Calculated properties

At the DFT-r2SCAN level, CaInPt<sub>2</sub>Sn (P2<sub>1</sub>/m) shows an electric field gradient V<sub>zz</sub> at Ca of 2.08 ×10²¹ V/m², an EFG asymmetry parameter η at the Ca site of 0.82, a magnitude of C<sub>Q</sub>(Ca) of 2.05 MHz, a position of the highest-frequency peak in the calcium NQR spectrum of 0.408 MHz, an electric field gradient V<sub>zz</sub> at In of 1.95 ×10²¹ V/m² and an EFG asymmetry parameter η at the In site of 0.83.

According to DFT-r2SCAN, Ba<sub>2</sub>CoGa<sub>6</sub>Ir (R-3m) has an electric field gradient V<sub>zz</sub> at Ba of -5.15 ×10²¹ V/m², an EFG asymmetry parameter η at the Ba site of 0.00, a magnitude of C<sub>Q</sub>(Ba) of 29.4 MHz, a position of the highest-frequency peak in the barium NQR spectrum of 14.7 MHz, an electric field gradient V<sub>zz</sub> at Co of 0.88 ×10²¹ V/m² and an EFG asymmetry parameter η at the Co site of 0.00.

According to r2SCAN+rVV10, C<sub>9</sub>H<sub>20</sub>Cl<sub>4</sub>N<sub>4</sub>O<sub>2</sub>Si (P2<sub>1</sub>) has an electric field gradient V<sub>zz</sub> at Si of -6.46 ×10²¹ V/m² and an EFG asymmetry parameter η at the Si site of 0.75.

According to DFT-r2SCAN, OsBe4Si (F-43m) has an electric field gradient V<sub>zz</sub> at Os of 0.00 ×10²¹ V/m², an electric field gradient V<sub>zz</sub> at Be of -0.16 ×10²¹ V/m², an EFG asymmetry parameter η at the Be site of 0.00, a magnitude of C<sub>Q</sub>(Be) of 0.209 MHz, a position of the highest-frequency peak in the beryllium NQR spectrum of 0.105 MHz and an electric field gradient V<sub>zz</sub> at Si of 0.00 ×10²¹ V/m².

At the r2SCAN+rVV10 level, AgScSe<sub>3</sub>Sn (Pnma) shows an electric field gradient V<sub>zz</sub> at Sn of -13.7 ×10²¹ V/m² and an EFG asymmetry parameter η at the Sn site of 0.46.

At the DFT-r2SCAN level, Ba4AgZn3 (Pmm2) shows an electric field gradient V<sub>zz</sub> at Ag of -6.09 ×10²¹ V/m² and an EFG asymmetry parameter η at the Ag site of 0.38.

According to DFT-r2SCAN, Mg<sub>2</sub>Sc<sub>2</sub>Ti (I4/mmm) has an electric field gradient V<sub>zz</sub> at Sc of -0.29 ×10²¹ V/m², an EFG asymmetry parameter η at the Sc site of 0.04, a magnitude of C<sub>Q</sub>(Sc) of 1.56 MHz, a position of the highest-frequency peak in the scandium NQR spectrum of 0.335 MHz, an electric field gradient V<sub>zz</sub> at Mg of -0.02 ×10²¹ V/m² and an electric field gradient V<sub>zz</sub> at Ti of 1.29 ×10²¹ V/m².

At the r2SCAN+rVV10 level, monoclinic NaLi<sub>2</sub>ScBr<sub>6</sub> (C2) shows an electric field gradient V<sub>zz</sub> at Na of -0.21 ×10²¹ V/m², an EFG asymmetry parameter η at the Na site of 0.12, a magnitude of C<sub>Q</sub>(Na) of 0.518 MHz, a position of the highest-frequency peak in the sodium NQR spectrum of 0.260 MHz, an electric field gradient V<sub>zz</sub> at Sc of -0.32 ×10²¹ V/m² and an EFG asymmetry parameter η at the Sc site of 0.17.

According to DFT-r2SCAN, B<sub>2</sub>MgO<sub>6</sub>Sn (R-3) has an electric field gradient V<sub>zz</sub> at Mg of -0.62 ×10²¹ V/m², an EFG asymmetry parameter η at the Mg site of 0.00, a magnitude of C<sub>Q</sub>(Mg) of 2.99 MHz, a position of the highest-frequency peak in the magnesium NQR spectrum of 0.898 MHz, an electric field gradient V<sub>zz</sub> at Sn of -2.57 ×10²¹ V/m² and an EFG asymmetry parameter η at the Sn site of 0.00.

At the DFT-r2SCAN level, F<sub>5</sub>GaMg (Immm) shows an electric field gradient V<sub>zz</sub> at Mg of -3.58 ×10²¹ V/m², an EFG asymmetry parameter η at the Mg site of 0.56, a magnitude of C<sub>Q</sub>(Mg) of 17.2 MHz, a position of the highest-frequency peak in the magnesium NQR spectrum of 4.90 MHz, an electric field gradient V<sub>zz</sub> at Ga of -1.17 ×10²¹ V/m² and an EFG asymmetry parameter η at the Ga site of 0.06.

At the DFT-r2SCAN level, Y2ScPd3 (P-3m1) shows an electric field gradient V<sub>zz</sub> at Sc of -0.35 ×10²¹ V/m², an EFG asymmetry parameter η at the Sc site of 0.00, a magnitude of C<sub>Q</sub>(Sc) of 1.85 MHz and a position of the highest-frequency peak in the scandium NQR spectrum of 0.395 MHz.

According to DFT-r2SCAN, HfTa2 (P63/mmc) has an electric field gradient V<sub>zz</sub> at Hf of -2.50 ×10²¹ V/m², an EFG asymmetry parameter η at the Hf site of 0.00, a magnitude of C<sub>Q</sub>(Hf) of 204 MHz and a position of the highest-frequency peak in the hafnium NQR spectrum of 43.6 MHz.

According to DFT-r2SCAN, Ca<sub>2</sub>Ga<sub>2</sub>Mg<sub>3</sub> (C2/m) has an electric field gradient V<sub>zz</sub> at Ca of -0.79 ×10²¹ V/m², an EFG asymmetry parameter η at the Ca site of 0.54, a magnitude of C<sub>Q</sub>(Ca) of 0.775 MHz, a position of the highest-frequency peak in the calcium NQR spectrum of 0.161 MHz, an electric field gradient V<sub>zz</sub> at Ga of 5.50 ×10²¹ V/m² and an EFG asymmetry parameter η at the Ga site of 0.30.

According to DFT-r2SCAN, Ir<sub>2</sub>PdRh<sub>4</sub> (R-3m) has an electric field gradient V<sub>zz</sub> at Pd of 2.81 ×10²¹ V/m², an EFG asymmetry parameter η at the Pd site of 0.00, a magnitude of C<sub>Q</sub>(Pd) of 44.9 MHz and a position of the highest-frequency peak in the palladium NQR spectrum of 13.5 MHz.

At the DFT-r2SCAN level, Ag<sub>5</sub>Ga<sub>2</sub>Mg<sub>4</sub> (C2/m) shows an electric field gradient V<sub>zz</sub> at Ga of 4.04 ×10²¹ V/m², an EFG asymmetry parameter η at the Ga site of 0.00, a magnitude of C<sub>Q</sub>(Ga) of 16.7 MHz and a position of the highest-frequency peak in the gallium NQR spectrum of 8.34 MHz.

At the r2SCAN+rVV10 level, RhSTe<sub>2</sub>Y<sub>4</sub> (P2/m) shows an electric field gradient V<sub>zz</sub> at Rh of -11.2 ×10²¹ V/m², an EFG asymmetry parameter η at the Rh site of 0.25, an electric field gradient V<sub>zz</sub> at S of -0.95 ×10²¹ V/m², an EFG asymmetry parameter η at the S site of 0.41, a magnitude of C<sub>Q</sub>(S) of 1.59 MHz and a position of the highest-frequency peak in the sulfur NQR spectrum of 0.817 MHz.